DFT results

Crystal, Symmetry, Theory, Remark, Mixing energy relative to InGa2P3 and InGa2Sb3 in the Cmc21 structure [meV/atom]
InGa2Sb2P, "Cmc21, #36", LDA, doubtful: it includes the strain energy of another functional's geometry, 34.26
In2Ga4Sb5P, "Cm, #8", LAK, doubtful: it includes the strain energy of another functional's geometry, 39.48